Computed values

- Ag3Sn4 (space group C2/m, no. 12): SevenNet-l3i5 (machine-learned potential) modulus of rigidity (Hill average) 5.42 GPa, E_VRH 15.74 GPa, ν_H 0.452, longitudinal sound velocity v_l (polycrystalline) 2.815 km/s, v_t (polycrystal) 0.832 km/s, elastic Debye temperature θ_D 97.61 K
- Al6PAs3Sb2 (space group P3m1, no. 156), neutral vacant arsenic site (Va_{As}) (site 1 of 3), vs. pure elements, 48 atoms/cell: DFT (PBEsol) formation energy 3.23 eV
- CaI2 (space group R-3m), sheet, 4 layers: DFT (PBEsol) EA 3.03 eV
- LaPdCuSn2 (space group P21/m): r²SCAN+SOC electronic density of states near the Fermi level (within about 0.2 eV) 0.423 states/eV per atom